Computed values

| Crystal | System | Theory | Remark | Adsorption energy, negative when adsorption is favourable [eV] |
|---|---|---|---|---|
| ReO3Me adsorbed on α-cristobalite SiO2(101) with 4.9 single silanols per nm² | coverage 0.61 per nm², intact | HSE06-D3//r2SCAN+rVV10 | the same calculation in r2SCAN+rVV10 missed its lab check | -0.77 |
| C2H6/Si(100)-p(2×2), clean surface with buckled dimers | undissociated, 0.85 molecules/nm² | RPBE-D3//r2SCAN+rVV10 | the same calculation in r2SCAN+rVV10 missed its lab check | -0.24 |